{"formula": "MgGeF₄", "sg": "P1", "case": "atomically thin sheet, 2 layers thick", "xc": "DFT-HSE06", "electron affinity (EA) [eV]": 1.57}